Calculated properties

- (0 1 0)-oriented GeO₄Si surface (space group P2₁/c, monoclinic), 8.7 Å slab: PBE ionisation energy 8.4 eV
- Br₆KRbSe (space group I4̄m2, tetragonal): r²SCAN+rVV10 energy relative to the composition-weighted average of K₂SeBr₆ and Rb₂SeBr₆ in their Fm3̄m forms 0.529 meV atom⁻¹
- (1 0 0)-oriented As₂In₃Sb surface (space group I4̄m2, tetragonal), 4.4 Å slab: LDA (remark: doubtful: it includes the strain energy of another functional's geometry) γ_surf 0.5 J/m²
- Ti2CoCuSb2 (space group R3m), (11-20) surface, 6.3 Å film: revPBE work function Φ 4.1 eV
- (0 0 1)-oriented HfN₂Zr surface (space group I4₁/amd, tetragonal), 6.8 Å slab: PBE γ_surf 1.4 J/m²
- Bi₃S₂SbSeTe₃ (space group Cm, monoclinic): PBE+D3(BJ) average electron effective mass 0.15 m_e
- GeSi (space group Pm, monoclinic), Si_Ge× (site 8 of 8), cell size N_atoms = 32: PBE mean outward relaxation of the nearest neighbours around the defect -0.039 Å, displacement d_max of the most displaced host atom 0.048 Å
- tetragonal YBa2Cu3O6 (space group P4/mmm), (101) surface, 3.7 Å film: r2SCAN density of states within about 0.2 eV of the Fermi energy 0.945 states/eV per atom